DFT results

1. trigonal BAlN2 (P3m1, No. 156): DFT (PBEsol) (remark: without LO-TO splitting) top optical phonon 1140 cm-1
2. LiAlSe2 (Pna21): SevenNet-l3i5+D3(BJ) (machine-learned potential) volume 23 Å³/atom
3. orthorhombic MoRe (Cmm2, No. 35): PW91 density of states within about 0.2 eV of the Fermi level 0.924 states/eV per atom
4. In2NBr (R3m), at 4 GPa: DFT (PBEsol) lattice constant a 3.501 Å, lattice constant c 23.84 Å, density 6.371 g/cm³, mean distance to the nearest neighbour 2.474 Å, shortest distance from Br to its first shell of neighbours 2.716 Å, longest distance from Br to its first shell of neighbours 2.977 Å
5. orthorhombic In3P2As (C222, No. 21), +1.5% uniaxial strain along [010]: GFN1-xTB (tight binding) energy relative to the unstrained cell 0.751 meV/atom, uniaxial stress, positive in tension 0.613 GPa
6. TaSbO5 (Pm): vdW-DF-C09 mean electron mass 0.48 m_e
7. full-Heusler Co2FeAl, +0.5% uniaxial strain along [001]: PBE+rVV10L calculated band gap 0.0 eV
8. In3GaN4 (Pm), +2.4% shear strain between [010] and [100]: r2SCAN meta-GGA (remark: without LO-TO splitting) top optical phonon 624 cm-1